Simulation summary

Li2YUF8 (I-4) was studied in r²SCAN+U, where its electric field gradient V$_{zz}$ at Y equals -2.55 ×10²¹ V/m² and its electric field gradient asymmetry η at the yttrium nucleus equals 0.00.